DFT results

We ran DFT (PBEsol) on NaScW2O8 [I-4] (remark: doubtful) and found that its hole effective mass mh* harmonically averaged over directions is 2.078 mₑ.

When Cs3TaSeTe3 [R3m, no. 160] is calculated with DFT (PBEsol), the hole effective mass mh* harmonically averaged over directions is 1.117 mₑ, the stiffness matrix element C11 is 14.11 GPa, the stiffness matrix element C12 is 8.94 GPa, the stiffness matrix element C13 is 8.62 GPa and the stiffness matrix element C33 is 21.55 GPa.

When CdGaAsSe [R3m, no. 160] is calculated with MVS, the hole effective mass mh* harmonically averaged over directions is 0.228 mₑ.

When Pb2Mg2S3Se [Pmm2, no. 25] is calculated with DFT (r2SCAN), the hole effective mass mh* harmonically averaged over directions is 0.547 mₑ.

When BaMg2AsBi [P3m1, no. 156] is calculated with DFT (PBEsol), the hole effective mass mh* harmonically averaged over directions is 0.172 mₑ, the G_VRH is 27.33 GPa, the VRH-averaged elastic modulus E is 67.17 GPa, the stiffness matrix element C11 is 75.70 GPa and the stiffness matrix element C12 is 24.72 GPa.

When LiIn2SbTe2 [I-4m2] is calculated with TM, the hole effective mass mh* harmonically averaged over directions is 0.219 mₑ.

When ScBrI2 [Cm, no. 8] is calculated with BEEF-vdW (remark: doubtful), the hole effective mass mh* harmonically averaged over directions is 2.216 mₑ.

We ran mBJ on CaMgSbH [P4/nmm] and found that its hole effective mass mh* harmonically averaged over directions is 0.487 mₑ.